{"formula": "HfZrO4", "sg": "No. 7", "case": "N_O–Y_Zr pair, polar orthorhombic phase, Hf and Zr in alternate (001) planes, charge +2, on the O site with 2 Hf at 2.04 to 2.13 Å and 1 Zr at 2.17 Å, atom: Hf with 6 O at 2.08 to 2.22 Å and 1 N at 2.27 Å, 2.2 Å from the defect", "xc": "r2SCAN", "Bader charge of Hf (ground state) [e]": 2.61, "change in the Bader charge of Hf (from the perfect crystal) [e]": -0.05}